Computed values

At the PET-OMAD-S (machine-learned potential) level, Ti3TaAl4 (space group C2/m) shows a volume of 15.9 Å³/atom.